Calculated properties

Si-N bond breaking by H2O (NH3-assisted, aqueous, Si3N4 cluster model SiH(OH)2-NHSiH3), 3 further explicit waters, etchant at 1 mol/L, associative path
functional: LC-ωPBE-D3(BJ)/SMD//B3LYP-D4
remark: this method missed its lab check
relative Gibbs energy of the pre-reactive complex (25 °C, separated reactants as zero): 17.4 kJ/mol
ΔG‡(TS1) vs. separated reactants (Si–O formation + H transfer, 25 °C): 50.2 kJ/mol
ΔG(INT1, adduct) at 25 °C relative to separated reactants: 42.6 kJ/mol
relative free energy of the second transition structure (H transfer) at 25 °C, with the sum of the isolated reactants set to zero: 53.7 kJ/mol
ΔG(separated reactants → adduct Int2) at 25 °C: 24.1 kJ/mol
free energy of the product complex with respect to the isolated reactants at 25 °C: -13.7 kJ/mol

the aqueous cleavage of the Si-N bond of SiF3-NHSiH3 (a cluster model of silicon nitride) by acid hydrolysis with H3O⁺, 2 further explicit waters, etchant at 1 mol/L, associative path
functional: DLPNO-CCSD(T)/CBS//B3LYP-D4 plus ωB97M-V/SMD solvation
remark: this method missed its lab check
relative Gibbs energy of the pre-reactive complex (25 °C, separated reactants as zero): 36.4 kJ/mol
Gibbs free energy change at 25 °C from the separated reactants to transition state 1 (Si-O bond-forming step): 54.5 kJ/mol
ΔG(INT1, adduct) at 25 °C relative to separated reactants: 54.7 kJ/mol
relative free energy of the second transition structure (H transfer) at 25 °C, with the sum of the isolated reactants set to zero: 55.6 kJ/mol
ΔG(separated reactants → adduct Int2) at 25 °C: 11.2 kJ/mol
Gibbs energy ΔG of transition state 3 (silicon–oxygen bond formation) at 25 °C with respect to the reactants at infinite separation: 24.7 kJ/mol

Sn-O bond breaking by H3PO4(aq) in SnO2 modeled as a Sn(OH)3-OSn(OH)3 cluster, 1 further explicit water, etchant at 1 mol/L, a path on which the metal first binds the new group
functional: PBE0-D3(BJ)/SMD//B3LYP-D4
remark: this method missed its lab check; includes the metal's uptake of water; the metal may hold too few waters; forms with a further bridge, which can be much lower, were left out
relative Gibbs energy of the pre-reactive complex (25 °C, separated reactants as zero): -27.0 kJ/mol
G(first intermediate) − G(separated reactants) at 25 °C (intermediate with the bond intact and a new non-water group on the metal): -69.2 kJ/mol
relative free energy of the second transition structure (H transfer) at 25 °C, with the sum of the isolated reactants set to zero: -52.1 kJ/mol
G(INT2) − G(separated reactants) at 25 °C (bond intact, new non-aqua ligand on the metal): -63.7 kJ/mol
free energy of the product complex with respect to the isolated reactants at 25 °C: -31.5 kJ/mol

Ge–Ge bond scission by OH⁻ in water for the germanium model cluster Ge(GeH3)(OH)2–GeH3, no further explicit waters, etchant at 1 mol/L, associative path
functional: ωB97M-V/C-PCM//B3LYP-D4
remark: this method missed its lab check; with so few waters the separated reactants lie too high, so the etchant seems too reactive
relative Gibbs energy of the pre-reactive complex (25 °C, separated reactants as zero): -47.1 kJ/mol
ΔG‡(TS1) vs. separated reactants (Ge–O formation + H transfer, 25 °C): -19.0 kJ/mol
ΔG(INT1, adduct) at 25 °C relative to separated reactants: -48.5 kJ/mol
Gibbs energy change from the separated reactants to transition state 2 (Ge–Ge bond scission) at 25 °C: -40.8 kJ/mol
G(INT2) − G(separated reactants) at 25 °C (bond broken, new group on the center): -48.5 kJ/mol
TS3 free energy referenced to the free reactants (H transfer, 25 °C): -8.4 kJ/mol

Si cluster model (ten-atom cage, H-capped as for a (100) face), edge Si(OH)-H, Si-H bond cleavage by NH2O⁻ in water, 3 further explicit waters, etchant at 1 mol/L, associative path
functional: r2SCAN-D4/SMD//B3LYP-D4
remark: this method missed its lab check
relative Gibbs energy of the pre-reactive complex (25 °C, separated reactants as zero): -24.7 kJ/mol
ΔG‡(TS1) vs. separated reactants (Si–O formation + H transfer, 25 °C): 13.5 kJ/mol
free energy ΔG of the reaction intermediate referenced to infinitely separated reactants (adduct, 25 °C): -13.0 kJ/mol
Gibbs free energy of TS2 (Si–H cleavage and 2 H transfers) relative to the separated reactants at 25 °C: 23.0 kJ/mol
free energy of the product complex with respect to the isolated reactants at 25 °C: -96.5 kJ/mol

Si-H bond oxidation by Cl2 in water, with the Si(OSiH3)3-H cluster representing silicon's native oxide, 3 further explicit waters, etchant at 1 mol/L, one-step oxidation
functional: ωB97M-V/C-PCM//B3LYP-D4
remark: this method missed its lab check
relative Gibbs energy of the pre-reactive complex (25 °C, separated reactants as zero): 42.1 kJ/mol
Gibbs energy of the transition state relative to the separated reactants (Si-O forms, H-Cl forms, Si-H breaks, Cl-Cl breaks and H transfer, 25 °C): 54.3 kJ/mol
free energy of the product complex with respect to the isolated reactants at 25 °C: -291.5 kJ/mol

the aqueous oxidation of the Si-H bond of Si-H on the dimer of a nine-atom cage cut from Si(100) and capped with H (a cluster model of silicon) by H2O2 with HCl, 3 further explicit waters, etchant at 1 mol/L, its parts already together, one-step oxidation
functional: LC-ωPBE-D3(BJ)/SMD//B3LYP-D4
remark: this method missed its lab check
relative Gibbs energy of the pre-reactive complex (25 °C, separated reactants as zero): 23.9 kJ/mol
TS free energy vs. isolated reactants (Si-O and H-O made, Si-H and O-O broken, with H transfer) at 25 °C: 154.8 kJ/mol
free energy of the product complex with respect to the isolated reactants at 25 °C: -395.8 kJ/mol

neutral Sc–O bond hydrolysis in Sc(OH)2(H2O)–OSc(OH)2(H2O) (Sc2O3 cluster model) in water, 3 further explicit waters, in pure water, hydrolysis
functional: LC-ωPBE-D3(BJ)/SMD//B3LYP-D4
remark: this method missed its lab check; includes the metal's uptake of water; the metal may hold too few waters; forms with a further bridge, which can be much lower, were left out
relative Gibbs energy of the pre-reactive complex (25 °C, separated reactants as zero): -60.0 kJ/mol
ΔG‡ (Sc–O cleavage, 25 °C, vs. separated reactants): -26.2 kJ/mol
free energy of the product complex with respect to the isolated reactants at 25 °C: -36.7 kJ/mol

the aqueous cleavage of the Si-N bond of SiF3-NHSiF3 (a cluster model of silicon nitride) by water, 3 further explicit waters, in pure water, associative path
functional: r2SCAN-D4/SMD//B3LYP-D4
remark: this method missed its lab check
relative Gibbs energy of the pre-reactive complex (25 °C, separated reactants as zero): 13.0 kJ/mol
Gibbs free energy change at 25 °C from the separated reactants to transition state 1 (Si-O bond-forming step): 19.2 kJ/mol
ΔG(INT1, adduct) at 25 °C relative to separated reactants: -20.3 kJ/mol
ΔG(separated reactants → adduct Int2) at 25 °C: -26.2 kJ/mol
G(TS3, 2 H transfers) − ΣG(isolated reactants) at 25 °C: 3.1 kJ/mol
Int3 adduct free energy vs. free reactants (25 °C): -13.9 kJ/mol

cleavage of the Si–Si bond in the Si cluster model Si(OH)3-SiF3 by aqueous OH⁻, 3 further explicit waters, etchant at 1 mol/L, associative path
functional: r2SCAN-D4/SMD//B3LYP-D4
remark: this method missed its lab check
relative Gibbs energy of the pre-reactive complex (25 °C, separated reactants as zero): -39.4 kJ/mol
free energy of activation from the separated reactants to the first transition state at 25 °C (Si–O bond formation with 2 hydrogen transfers): 16.9 kJ/mol
ΔG(INT1, adduct) at 25 °C relative to separated reactants: -27.0 kJ/mol
Gibbs energy change from the separated reactants to transition state 2 (Si–Si bond scission) at 25 °C: -6.9 kJ/mol
G(INT2) − G(separated reactants) at 25 °C (bond broken, new group on the center): -60.3 kJ/mol
Gibbs free energy change ΔG from the free reactants to the 3rd intermediate (bond broken, central atom bearing a new group) at 25 °C: -3.8 kJ/mol

Al-N bond breaking by H3PO4(aq) in AlN modeled as an Al(OH)2(H2O)-NH2 cluster, 3 further explicit waters, etchant at 1 mol/L, a path on which the metal first binds the new group
functional: ωB97M-V/C-PCM//B3LYP-D4
remark: this method missed its lab check; includes the metal's uptake of water; the metal may hold too few waters
relative Gibbs energy of the pre-reactive complex (25 °C, separated reactants as zero): -17.1 kJ/mol
Gibbs free energy change at 25 °C from the separated reactants to transition state 1 (Al-O bond-forming step): 11.6 kJ/mol
ΔG(INT) relative to isolated reactants (bond unbroken, new metal-bound group other than H₂O, T = 25 °C): -43.4 kJ/mol
Gibbs energy of the Al–N cleavage/H-transfer transition state TS2 at 25 °C relative to the reactants at infinite separation: -16.9 kJ/mol
free energy of the product complex with respect to the isolated reactants at 25 °C: -46.3 kJ/mol

aqueous cleavage of the Si-H bond of Si(OH)3-H by HF2⁻ with NH4⁺, 3 further explicit waters, etchant at 1 mol/L, its parts already together, associative path
functional: DLPNO-CCSD(T)/CBS//B3LYP-D4 plus ωB97M-V/SMD solvation
remark: this method missed its lab check
relative Gibbs energy of the pre-reactive complex (25 °C, separated reactants as zero): 10.5 kJ/mol
Gibbs free energy change at 25 °C from the separated reactants to transition state 1 (Si-F bond-forming step): 58.3 kJ/mol
free energy ΔG of the reaction intermediate referenced to infinitely separated reactants (adduct, 25 °C): 27.7 kJ/mol
Gibbs free energy of TS2 (Si–H bond cleavage with H transfer) relative to the separated reactants at 25 °C: 65.8 kJ/mol
free energy of the product complex with respect to the isolated reactants at 25 °C: -85.1 kJ/mol